Simulation summary

- Al1 Y2 (Pnma, No. 62), after r2SCAN structural relaxation, unit cell with b < a < c: LAK areal ballistic conductance for transport normal to the (111) plane 0.287 ×10¹⁵ S/m²
- Co1 P1 W1 (Pnma, No. 62), after r2SCAN structural relaxation, unit cell with b < a < c: LAK areal ballistic conductance for transport normal to the (001) plane 0.325 ×10¹⁵ S/m², areal ballistic conductance for transport normal to the (100) plane 0.198 ×10¹⁵ S/m², areal ballistic conductance for transport normal to the (010) plane 0.438 ×10¹⁵ S/m², areal ballistic conductance for transport normal to the (110) plane 0.380 ×10¹⁵ S/m², areal ballistic conductance for transport normal to the (101) plane 0.280 ×10¹⁵ S/m², areal ballistic conductance for transport normal to the (011) plane 0.410 ×10¹⁵ S/m²
- Rh1 Si1 Y1 (Pnma, No. 62), after r2SCAN structural relaxation, unit cell with b < a < c: r²SCAN areal ballistic conductance for transport normal to the (111) plane 0.378 ×10¹⁵ S/m²
- A15 V₃Sb, r2SCAN-relaxed structure: r2SCAN with spin–orbit coupling areal ballistic conductance for transport normal to the (001) plane 0.229 ×10¹⁵ S/m², areal ballistic conductance for transport normal to the (110) plane 0.237 ×10¹⁵ S/m², areal ballistic conductance for transport normal to the (111) plane 0.240 ×10¹⁵ S/m²
- CaRu2P2 (I4/mmm), r2SCAN structure: LAK areal ballistic conductance for transport normal to the (001) plane 0.470 ×10¹⁵ S/m², areal ballistic conductance for transport normal to the (100) plane 0.378 ×10¹⁵ S/m², areal ballistic conductance for transport normal to the (110) plane 0.360 ×10¹⁵ S/m², areal ballistic conductance for transport normal to the (101) plane 0.389 ×10¹⁵ S/m², areal ballistic conductance for transport normal to the (111) plane 0.368 ×10¹⁵ S/m²
- Ba3Ir4Ge16 (I4/mmm), r2SCAN structure: r²SCAN areal ballistic conductance for transport normal to the (001) plane 0.251 ×10¹⁵ S/m², areal ballistic conductance for transport normal to the (100) plane 0.327 ×10¹⁵ S/m², areal ballistic conductance for transport normal to the (110) plane 0.323 ×10¹⁵ S/m², areal ballistic conductance for transport normal to the (101) plane 0.324 ×10¹⁵ S/m², areal ballistic conductance for transport normal to the (111) plane 0.321 ×10¹⁵ S/m²
- Zr2Al (I4/mcm): LAK (remark: not checked against measurements) areal ballistic conductance for transport normal to the (001) plane 0.607 ×10¹⁵ S/m², areal ballistic conductance for transport normal to the (100) plane 0.466 ×10¹⁵ S/m², areal ballistic conductance for transport normal to the (110) plane 0.467 ×10¹⁵ S/m², areal ballistic conductance for transport normal to the (101) plane 0.618 ×10¹⁵ S/m², areal ballistic conductance for transport normal to the (111) plane 0.586 ×10¹⁵ S/m², average Sharvin conductance per unit area over all plane orientations 0.551 ×10¹⁵ S/m²
- Co1 In3 (P4₂/mnm, No. 136), r2SCAN-relaxed structure: LAK areal ballistic conductance for transport normal to the (001) plane 0.195 ×10¹⁵ S/m², areal ballistic conductance for transport normal to the (100) plane 0.175 ×10¹⁵ S/m², areal ballistic conductance for transport normal to the (110) plane 0.166 ×10¹⁵ S/m², areal ballistic conductance for transport normal to the (101) plane 0.177 ×10¹⁵ S/m², areal ballistic conductance for transport normal to the (111) plane 0.176 ×10¹⁵ S/m²
- Hg1 Y1 (Pm-3m, No. 221), r2SCAN-relaxed structure: r2SCAN with spin–orbit coupling areal ballistic conductance for transport normal to the (001) plane 0.494 ×10¹⁵ S/m², areal ballistic conductance for transport normal to the (110) plane 0.565 ×10¹⁵ S/m², areal ballistic conductance for transport normal to the (111) plane 0.588 ×10¹⁵ S/m²
- theta-CuGa₂ (P4/mmm, No. 123): TASK (remark: not checked against measurements) areal ballistic conductance for transport normal to the (001) plane 0.576 ×10¹⁵ S/m², areal ballistic conductance for transport normal to the (100) plane 0.764 ×10¹⁵ S/m², areal ballistic conductance for transport normal to the (110) plane 0.794 ×10¹⁵ S/m², areal ballistic conductance for transport normal to the (101) plane 0.732 ×10¹⁵ S/m², areal ballistic conductance for transport normal to the (111) plane 0.783 ×10¹⁵ S/m², average Sharvin conductance per unit area over all plane orientations 0.724 ×10¹⁵ S/m²
- Cu3 Ti1 (Pmmn, No. 59), crystal structure from r2SCAN, cell edges a, c, b in order of increasing length: r²SCAN areal ballistic conductance for transport normal to the (001) plane 0.480 ×10¹⁵ S/m², areal ballistic conductance for transport normal to the (100) plane 0.543 ×10¹⁵ S/m², areal ballistic conductance for transport normal to the (010) plane 0.853 ×10¹⁵ S/m², areal ballistic conductance for transport normal to the (110) plane 0.655 ×10¹⁵ S/m², areal ballistic conductance for transport normal to the (101) plane 0.538 ×10¹⁵ S/m², areal ballistic conductance for transport normal to the (011) plane 0.670 ×10¹⁵ S/m²
- La2 Sn5 (Cmmm, No. 65), crystal structure from r2SCAN, cell edges a, c, b in order of increasing length: HSE areal ballistic conductance for transport normal to the (001) plane 0.303 ×10¹⁵ S/m², areal ballistic conductance for transport normal to the (100) plane 0.332 ×10¹⁵ S/m², areal ballistic conductance for transport normal to the (010) plane 0.196 ×10¹⁵ S/m², areal ballistic conductance for transport normal to the (110) plane 0.330 ×10¹⁵ S/m², areal ballistic conductance for transport normal to the (101) plane 0.305 ×10¹⁵ S/m², areal ballistic conductance for transport normal to the (011) plane 0.302 ×10¹⁵ S/m²
- Lu2Au (Pnma), r2SCAN structure, axes b < a < c: LAK areal ballistic conductance for transport normal to the (111) plane 0.233 ×10¹⁵ S/m²
- Ru2Si (Pnma): RPBE (remark: not checked against measurements) areal ballistic conductance for transport normal to the (001) plane 0.535 ×10¹⁵ S/m², areal ballistic conductance for transport normal to the (100) plane 0.499 ×10¹⁵ S/m², areal ballistic conductance for transport normal to the (010) plane 0.736 ×10¹⁵ S/m², areal ballistic conductance for transport normal to the (110) plane 0.643 ×10¹⁵ S/m², areal ballistic conductance for transport normal to the (101) plane 0.541 ×10¹⁵ S/m², areal ballistic conductance for transport normal to the (011) plane 0.680 ×10¹⁵ S/m²
- Heusler Pd₂ZrAl: LAK (remark: not checked against measurements; the lattice has imaginary phonons at 295 K in one or more functionals) areal ballistic conductance for transport normal to the (001) plane 0.581 ×10¹⁵ S/m², areal ballistic conductance for transport normal to the (110) plane 0.644 ×10¹⁵ S/m², areal ballistic conductance for transport normal to the (111) plane 0.687 ×10¹⁵ S/m², average Sharvin conductance per unit area over all plane orientations 0.644 ×10¹⁵ S/m²
- Ca1 Cu1 In2 (Cmcm, No. 63), crystal structure from r2SCAN, cell edges a, c, b in order of increasing length: GGA-PBEsol areal ballistic conductance for transport normal to the (001) plane 0.378 ×10¹⁵ S/m², areal ballistic conductance for transport normal to the (100) plane 0.423 ×10¹⁵ S/m², areal ballistic conductance for transport normal to the (010) plane 0.338 ×10¹⁵ S/m², areal ballistic conductance for transport normal to the (110) plane 0.422 ×10¹⁵ S/m², areal ballistic conductance for transport normal to the (101) plane 0.424 ×10¹⁵ S/m², areal ballistic conductance for transport normal to the (011) plane 0.388 ×10¹⁵ S/m²
- Al2 Pd5 Y1 (I4/mmm, No. 139), r2SCAN-relaxed structure: r2SCAN with spin–orbit coupling areal ballistic conductance for transport normal to the (001) plane 0.240 ×10¹⁵ S/m², areal ballistic conductance for transport normal to the (100) plane 0.375 ×10¹⁵ S/m², areal ballistic conductance for transport normal to the (110) plane 0.422 ×10¹⁵ S/m², areal ballistic conductance for transport normal to the (101) plane 0.375 ×10¹⁵ S/m², areal ballistic conductance for transport normal to the (111) plane 0.415 ×10¹⁵ S/m²
- Mo1 Si1 Zr1 (Pnma, No. 62), after r2SCAN structural relaxation, unit cell with b < a < c: r2SCAN with spin–orbit coupling areal ballistic conductance for transport normal to the (001) plane 0.339 ×10¹⁵ S/m², areal ballistic conductance for transport normal to the (100) plane 0.378 ×10¹⁵ S/m², areal ballistic conductance for transport normal to the (010) plane 0.297 ×10¹⁵ S/m², areal ballistic conductance for transport normal to the (110) plane 0.312 ×10¹⁵ S/m², areal ballistic conductance for transport normal to the (101) plane 0.360 ×10¹⁵ S/m², areal ballistic conductance for transport normal to the (011) plane 0.298 ×10¹⁵ S/m²
- Ag3 Pt1 (Pm-3m, No. 221): HSE (remark: not checked against measurements) areal ballistic conductance for transport normal to the (001) plane 0.693 ×10¹⁵ S/m², areal ballistic conductance for transport normal to the (110) plane 0.731 ×10¹⁵ S/m², areal ballistic conductance for transport normal to the (111) plane 0.718 ×10¹⁵ S/m², average Sharvin conductance per unit area over all plane orientations 0.708 ×10¹⁵ S/m²
- C1 Mo2 (Pbcn, No. 60), crystal structure from r2SCAN, cell edges a, c, b in order of increasing length: r²SCAN areal ballistic conductance for transport normal to the (111) plane 0.726 ×10¹⁵ S/m²
- C2 Lu1 Ni1 (Amm2, No. 38): RPBE (remark: not checked against measurements; the lattice has imaginary phonons at 295 K in one or more functionals) areal ballistic conductance for transport normal to the (001) plane 0.180 ×10¹⁵ S/m², areal ballistic conductance for transport normal to the (100) plane 0.570 ×10¹⁵ S/m², areal ballistic conductance for transport normal to the (010) plane 0.276 ×10¹⁵ S/m², areal ballistic conductance for transport normal to the (110) plane 0.462 ×10¹⁵ S/m², areal ballistic conductance for transport normal to the (101) plane 0.500 ×10¹⁵ S/m², areal ballistic conductance for transport normal to the (011) plane 0.246 ×10¹⁵ S/m²
- KNa2 (P63/mmc), r2SCAN structure: GGA-PBEsol (remark: a lower, magnetic state may exist) areal ballistic conductance for transport normal to the (0001) plane 0.316 ×10¹⁵ S/m², areal ballistic conductance for transport normal to the (10-10) plane 0.315 ×10¹⁵ S/m², areal ballistic conductance for transport normal to the (11-20) plane 0.316 ×10¹⁵ S/m², areal ballistic conductance for transport normal to the (10-11) plane 0.331 ×10¹⁵ S/m²
- orthorhombic SrNbO₃, crystal structure from r2SCAN, cell edges a, c, b in order of increasing length: LAK areal ballistic conductance for transport normal to the (111) plane 0.500 ×10¹⁵ S/m²
- NiAs-type PtPb: GGA-PBEsol (remark: not checked against measurements) areal ballistic conductance for transport normal to the (0001) plane 0.610 ×10¹⁵ S/m², areal ballistic conductance for transport normal to the (10-10) plane 0.831 ×10¹⁵ S/m², areal ballistic conductance for transport normal to the (11-20) plane 0.826 ×10¹⁵ S/m², areal ballistic conductance for transport normal to the (10-11) plane 0.756 ×10¹⁵ S/m², average Sharvin conductance per unit area over all plane orientations 0.751 ×10¹⁵ S/m²
- Lu2 Pb1 Pd2 (P4/mbm, No. 127), r2SCAN-relaxed structure: HSE areal ballistic conductance for transport normal to the (001) plane 0.540 ×10¹⁵ S/m², areal ballistic conductance for transport normal to the (100) plane 0.400 ×10¹⁵ S/m², areal ballistic conductance for transport normal to the (110) plane 0.389 ×10¹⁵ S/m², areal ballistic conductance for transport normal to the (101) plane 0.568 ×10¹⁵ S/m², areal ballistic conductance for transport normal to the (111) plane 0.566 ×10¹⁵ S/m²
- Mg2 Rh1 (I4/mmm, No. 139): RPBE (remark: not checked against measurements) areal ballistic conductance for transport normal to the (001) plane 0.617 ×10¹⁵ S/m², areal ballistic conductance for transport normal to the (100) plane 0.550 ×10¹⁵ S/m², areal ballistic conductance for transport normal to the (110) plane 0.486 ×10¹⁵ S/m², areal ballistic conductance for transport normal to the (101) plane 0.540 ×10¹⁵ S/m², areal ballistic conductance for transport normal to the (111) plane 0.505 ×10¹⁵ S/m², average Sharvin conductance per unit area over all plane orientations 0.555 ×10¹⁵ S/m²
- As1 Ir1 La1 (I4₁md, No. 109), r2SCAN-relaxed structure: LAK areal ballistic conductance for transport normal to the (001) plane 0.265 ×10¹⁵ S/m², areal ballistic conductance for transport normal to the (100) plane 0.324 ×10¹⁵ S/m², areal ballistic conductance for transport normal to the (110) plane 0.385 ×10¹⁵ S/m², areal ballistic conductance for transport normal to the (101) plane 0.336 ×10¹⁵ S/m², areal ballistic conductance for transport normal to the (111) plane 0.387 ×10¹⁵ S/m²
- Ni2 Ta1 Te2 (Pnma, No. 62), after r2SCAN structural relaxation, unit cell with b < a < c: HSE (remark: without dispersion, so weakly bound layers or chains may lie too far apart) areal ballistic conductance for transport normal to the (111) plane 0.406 ×10¹⁵ S/m²
- Li8Pb3 (R-3m), r2SCAN structure: HSE areal ballistic conductance for transport normal to the (0001) plane 0.208 ×10¹⁵ S/m², areal ballistic conductance for transport normal to the (10-10) plane 0.347 ×10¹⁵ S/m², areal ballistic conductance for transport normal to the (11-20) plane 0.344 ×10¹⁵ S/m², areal ballistic conductance for transport normal to the (10-11) plane 0.342 ×10¹⁵ S/m²
- L10 CuAu, r2SCAN-relaxed structure: r2SCAN with spin–orbit coupling (remark: the lattice has imaginary phonons at 295 K in one or more functionals) areal ballistic conductance for transport normal to the (001) plane 0.861 ×10¹⁵ S/m², areal ballistic conductance for transport normal to the (100) plane 0.949 ×10¹⁵ S/m², areal ballistic conductance for transport normal to the (110) plane 0.900 ×10¹⁵ S/m², areal ballistic conductance for transport normal to the (101) plane 0.883 ×10¹⁵ S/m², areal ballistic conductance for transport normal to the (111) plane 0.926 ×10¹⁵ S/m²
- B19 WIr: r²SCAN (remark: not checked against measurements) areal ballistic conductance for transport normal to the (111) plane 1.03 ×10¹⁵ S/m², average Sharvin conductance per unit area over all plane orientations 0.994 ×10¹⁵ S/m²
- Ba1 Cd1 Ge1 (P6₃/mmc, No. 194), r2SCAN-relaxed structure: HSE (remark: its Fermi surface is small, so slight doping could change this greatly) areal ballistic conductance for transport normal to the (0001) plane 0.0112 ×10¹⁵ S/m², areal ballistic conductance for transport normal to the (10-10) plane 0.0212 ×10¹⁵ S/m², areal ballistic conductance for transport normal to the (11-20) plane 0.0213 ×10¹⁵ S/m², areal ballistic conductance for transport normal to the (10-11) plane 0.0201 ×10¹⁵ S/m²